Computed values

Calculations on an O atom (in ClH3MoO3; bonded to H and Mo; accepting an H bond from O; one of 2 alike) of the adsorbed product of the step O-MoCl2(OH)2* + H2O → O-MoCl(OH)3* + HCl (earlier: MoCl5 binds at O-H and loses Cl as HCl, then H2O replaces the grafted group's Cl with OH, releasing HCl (twice)) on (101) face of alpha-cristobalite SiO2 carrying 4.9 hydroxyls per square nanometre as single silanols (adsorbed at a surface density of 0.61 × 10¹⁴ per cm²) with HSE06 ΔSCF on r²SCAN+rVV10 geometries (remark: not checked against measurements; the product may have lower forms) yield an oxygen 1s core-electron binding energy shift (ΔCEBE) from O bonded to 2 H in gaseous H2O of -2.51 eV.
Calculations on the aqueous conversion of [Cu(C5H7O2)(H2O)] (distorted T-shaped, singlet, ligand bound by 2 carbonyl O) to [Cu(C5H7O2)(H2O)2] (T-shaped, singlet, ligand bound by 1 C) (balanced by liquid water; ligand, in any protonation state: acetylacetonate) with ωB97M-V/SMD//B3LYP-D4 with no outer waters (remark: not checked against measurements) yield a ΔG°(25 °C) of 24.4 kJ mol⁻¹.
Calculations on the reaction Ru(acac)(CO)2* → Ru(acac)(CO)* + CO* on Al-terminated RuAl(100) (acac: acetylacetonate) with rev-vdW-DF2 (remark: this method puts whole depositions too far uphill) yield a ΔEr (each adsorbed species calculated separately) of 0.85 eV.
With ωB97X-D3(BJ), we obtain for the oxidative addition of HCl to Ir(acac)(CO) to form IrH(acac)Cl(CO) in the gas phase (acac: acetylacetonate) a first reactant's Hirshfeld charge on iridium of 0.11 e, a r(Cl-H) for the reacting bond of reactant 2 of 1.28 Å, a Mayer bond order of the second reactant's reacting chlorine–hydrogen bond of 0.99 and a Hirshfeld charge on Cl in the second reactant of -0.13 e.
With r²SCAN-D4//ωB97X-D3(BJ), we obtain for electron-impact cracking of HfCl2Br gas to HfCl2⁺ + Br + 2e⁻ (remark: not checked against measurements) a thermochemical threshold at 0 K of 12.10 eV.
With r²SCAN + T-matrix and Boltzmann transport, we obtain for substitutional Zr in germanium (Ge) (1 x 10^20 uncharged defects per cm³, zirconium relaxed away from the ideal site) (remark: this method missed its lab check) an average defect scattering rate of 0.5 THz phonons from mass contrast alone of 0.00073 ns⁻¹, an average defect scattering rate of 1 THz phonons from mass contrast alone of 0.014 ns⁻¹, an average defect scattering rate of 1.5 THz phonons from mass contrast alone of 0.11 ns⁻¹, an average defect scattering rate of 2 THz phonons from mass contrast alone of 0.97 ns⁻¹, an average defect scattering rate of 3 THz phonons from mass contrast alone of 1.8 ns⁻¹ and an average defect scattering rate of 4 THz phonons from mass contrast alone of 0.69 ns⁻¹.
Calculations on gaseous Mo(dmae) (name: (2-dimethylaminoethoxo)molybdenum) with ωB97X-D3(BJ) yield an E_ZPE of 3.952 eV.
Calculations on a Zn atom (neighbours O at 1.95, 1.99 and 2.00 Å; H at 1.64 and 1.85 Å; nearest metal Zn at 2.80 Å; 1.64 Å from the defect) at an O vacancy holding two H (charge +1; as two H on metals; the missing O was bonded to 1 In and 3 Zn; nearest metals Zn at 1.7 Å, In at 1.9 Å, Zn at 2.2 Å, Zn at 2.7 Å and In at 3.2 Å) in amorphous In-Zn-O with In:Zn = 1:2 with r2SCAN (remark: a learned potential made the glass; this form is never the stable one in HSE06) yield a l = 0 component of the spin population in the atom's PAW augmentation sphere of -0.011 electrons, a p spin population ρp inside the atom's PAW sphere of -0.003 electrons and a d-orbital spin population in the atom's PAW sphere of 0.089 electrons.
Calculations on the reaction Ru(chd)(CO)3(g) → Ru(s) + C6H6(g) + 3 CO(g) + H2(g) (chd: 1,3-cyclohexadiene) with CCSD(T) with measured sublimation enthalpies yield a ΔrH(298 K) of 1.58 eV.
Calculations on N replacing O in hafnon (hafnium(IV) silicate) (q = -1) with r2SCAN (remark: such values missed their lab check; the frozen core may make Si's shifts 10 to 20% too large) yield an initial-state Si 2p core-level shift ΔEB with respect to the perfect crystal for the atom at 1.6 Å from the defect centre of -1.06 eV and an initial-state Si 2p core-level shift ΔEB with respect to the perfect crystal for the atom at 3.3 Å from the defect centre of -0.32 eV.
With ωB97X-D3(BJ), we obtain for gaseous SnH2(NMe3)⁻ (doublet, in loosely held pieces, anion of: dihydrido(trimethylamine)tin) a Sn-H distance (min.) of 1.796 Å and a r(Sn-N) of 5.105 Å.
Calculations on the formation of [As(C2H4NO2)(OH)2] and H2O from [As(OH)3] and C2H5NO2 in aqueous solution (ligand, in any protonation state: glycinate) with r²SCAN-D4/SMD//B3LYP-D4 with 12 explicit outer waters (remark: not checked against measurements, and ωB97M-V/SMD's mean absolute error on binding constants is 1.8 log units; a structure keeps a stray imaginary mode) yield a log K at 25 °C of -5.9.
Calculations on a full inhibitor layer of ethanol (bound by EtOH + OH* → C2H5O* + H2O) on amorphous Ta2O5 surface with an OH density of 4.7 nm⁻² (1.27 nm² slab cell, inhibitor loading 4.7 molecules/nm²) with optB88-vdW//r²SCAN+rVV10 (remark: r2SCAN+rVV10 missed its lab check on layers' densities and losses; one patch of a glass that a learned potential made; the slab has a lower form) yield an average ΔE of reaction per molecule of -0.31 eV and an adsorption reaction energy of the weakest-bound molecule in the layer (negative = exothermic) of -0.01 eV.
Calculations on an N vacancy near the interface of Si4O5N2 on Si(001) (4.1 Å into the amorphous Si4O5N2 from interface 1, at a site bonded to 3 Si, Fermi level at the VBM of Si, against N2 molecules) with HSE06 (remark: one site in one model; the defect moves or rebonds away from this site; includes a wider rearrangement of the stack; not checked against measurements) yield a formation energy of the +1 charge state of 3.79 eV.
Calculations on an intermediate in the gas-phase ligand-exchange reaction BBr3 + BH3 → BHBr2 + BH2Br (in the singlet state, with the new bonds and those yet to be cleaved) with ωB97X-D3(BJ) yield a scissile B–Br bond distance of 2.07 Å, a B-Br MBO (bond broken on reaction) of 0.79, a scissile B–H bond distance of 1.32 Å, a B-H MBO (bond broken on reaction) of 0.50, a B–H distance (bond formed in the reaction) of 1.31 Å and a bond order (Mayer) of the B–H bond formed on going from reactants to products of 0.47.
Calculations on AlH(CH3)2Cl(ads) → Al(CH3)2Cl(ads) + H(ads) on Al-terminated Al3Ti(110) with RPBE//rev-vdW-DF2 (remark: no saddle was found on the path; the top lies below the separated reactants or products) yield an activation energy along the proposed path, from the adsorbed reactant of 0.04 eV.